According to r²SCAN, an O atom (bonded to 2 Ga and 1 Zn; 2.86 Å from the defect) at an O vacancy (charge 0; the missing O was bonded to 2 Ga and 1 Zn; nearest metals Ga at 1.4 Å, Zn at 1.8 Å, Ga at 2.0 Å, Zn at 3.1 Å and Zn at 3.2 Å) in amorphous Ga-Zn oxide (Ga:Zn = 1:1) (remark: not checked against measurements; a learned potential made the glass; with the core hole its sign may differ) has an initial-state chemical shift of the O 1s binding energy from its mean in the defect-free film of -0.46 eV and an O 1s binding energy shift in the initial-state approximation, relative to the same atom without the defect of -0.01 eV.
At the r²SCAN level, an O atom (bonded to 1 In, 1 Ga and 1 Zn; 3.71 Å from the defect) at an O vacancy (charge 0; the missing O was bonded to 1 Ga and 2 Zn; nearest metals Ga at 1.4 Å, Zn at 1.5 Å, Zn at 2.1 Å, Zn at 3.1 Å and In at 3.5 Å) in amorphous indium gallium zinc oxide with an atomic ratio of In:Ga:Zn = 2:1:3 (remark: not checked against measurements; a learned potential made the glass; with the core hole its sign may differ) shows an initial-state chemical shift of the O 1s binding energy from its mean in the defect-free film of 0.09 eV and an O 1s binding energy shift in the initial-state approximation, relative to the same atom without the defect of 0.08 eV.
At the r²SCAN level, an O atom (bonded to 3 In and 1 Ga; 3.90 Å from the defect) at an O vacancy with one H 2.4 Å away (charge -1; as H on metal; the missing O was bonded to 1 In and 2 Zn; the metals nearest to the vacant site are Zn at 1.5 Å, Zn at 1.6 Å, In at 2.4 Å, Zn at 2.8 Å and Zn at 2.9 Å) in amorphous indium gallium zinc oxide with an atomic ratio of In:Ga:Zn = 5:1:6 (remark: not checked against measurements; a learned potential made the glass; it may ionize in a larger cell; metals trap two of the electrons, and in HSE06 such forms are almost never as stable as charge +1; without the cell's charged background, about 0.2 eV higher per unit of positive charge; with the core hole its sign may differ) shows an initial-state chemical shift of the O 1s binding energy from its mean in the defect-free film of 0.11 eV and an O 1s binding energy shift in the initial-state approximation, relative to the same atom without the defect of -0.07 eV.
According to r²SCAN, an O atom (bonded to 2 In, 1 Ga and 1 Zn; 2.52 Å from the defect) at interstitial H (charge -1; as H on metal; nearest metals Ga at 1.9 Å, Ga at 2.0 Å, In at 2.0 Å, Zn at 2.6 Å and In at 3.3 Å) in amorphous indium gallium zinc oxide with an atomic ratio of In:Ga:Zn = 2:3:1 (remark: not checked against measurements; a learned potential made the glass; usually not the lowest form at this charge; without the cell's charged background, about 0.2 eV higher per unit of positive charge; with the core hole its sign may differ) has an initial-state chemical shift of the O 1s binding energy from its mean in the defect-free film of 0.54 eV and an O 1s binding energy shift in the initial-state approximation, relative to the same atom without the defect of -0.02 eV.